DFT results

formula; symmetry; method; u_rms of O along c at 298 K [Å]; rms thermal displacement of O atoms normal to the c axis at 298 K [Å]
ZnNiGeO4; P4_122, no. 91; r2SCAN+U; 0.068; 0.066